First-principles data

compound & symmetry & method & result \\
\hline
CaO$_{10}$V$_{4}$ & Pmm2 & r2SCAN+U & largest sphere-integrated spin magnetic moment 0.69 μB; energy of the lowest competing magnetic order relative to the lowest altermagnetic order -2.5 meV per magnetic atom \\
As$_{3}$La$_{6}$SbSe$_{2}$ & C2/m & r2SCAN+rVV10 & lightness (L*) 62; CIELAB a* (+ red, − green) -2; CIELAB b* 0.00; C* (CIELAB color) 2 \\
C12H32CaO19 & C2 & r2SCAN+SOC & r²SCAN energy gap with spin-orbit interaction 5.20 eV \\
InS$_{12}$V$_{9}$ & R$\bar{3}$ & DFT (r2SCAN) & net magnetization 0.0 Bohr magnetons per atom \\
Al10Ru2Ce & Cmcm & DFT (r2SCAN) & electric field gradient V$_{zz}$ at Ru 2.36 ×10²¹ V/m²; ruthenium electric field gradient (EFG) asymmetry parameter 0.54; absolute value of the nuclear quadrupole coupling constant of ruthenium 26.2 MHz; highest nuclear quadrupole resonance frequency of ruthenium 7.49 MHz \\
LaMg$_{7}$ & P$\bar{6}$m2 & DFT (r2SCAN) & per-atom electron population of the occupied La(5d) states 3.6; occupied La 5d band centre relative to E$_{F}$ -1.34 eV; per-atom electron population of the occupied La(4f) states 0.1; occupied La 4f band centre relative to E$_{F}$ -0.84 eV \\
AlRu$_{2}$Ti & P4/mmm & DFT (r2SCAN) & per-atom electron population of the occupied Ru(4d) states 7.5; occupied Ru 4d band centre relative to E$_{F}$ -2.21 eV; per-atom electron population of the occupied Ti(3d) states 2.7; occupied Ti 3d band centre relative to E$_{F}$ -2.21 eV; per-atom electron population of the occupied Al(3p) states 2.1; occupied Al 3p band centre relative to E$_{F}$ -3.41 eV \\
Au$_{3}$Ni$_{8}$Sc & R3m & DFT (r2SCAN) & site-projected magnetic moment of Sc -0.09 μB \\